non-crystalline In–Ga–Zn oxide with [In]:[Ga]:[Zn] = 3:2:1, H atom (neighbours Ga at 1.63 Å (which has 3 O), Zn at 1.83 Å (4 O); nearest O at 2.59 and 2.61 Å) at an O vacancy holding one H (charge -1; as H on metal; the missing O was bonded to 1 In, 1 Ga and 1 Zn; nearest metals Zn at 1.9 Å, Ga at 1.9 Å, In at 2.2 Å, Ga at 3.2 Å and In at 3.7 Å) by HSE06 on r2SCAN geometries (remark: such values missed their lab check, which had only other elements; a learned potential made the glass; metals trap two of the electrons, and in HSE06 such forms are almost never as stable as charge +1) -> quadrupole coupling C_Q of ²H 0.077 MHz, field-gradient asymmetry η 0.12